Computed values

crystal, system, functional, effective coordination number of Al, mean bond length of Al [Å], effective coordination number of Mg, mean bond length of Mg [Å], effective coordination number of W, mean bond length of W [Å]
"magnesium and tungsten co-doped AlN, hexagonal BN-like polymorph with planarity enforced, 12.5% and 4.17% of cation sites respectively", "zero external stress, random alloy modelled by one Al40Mg6W2N48 SQS", r²SCAN+rVV10, 4.5, 1.946, 4.8, 2.074, 4.6, 1.930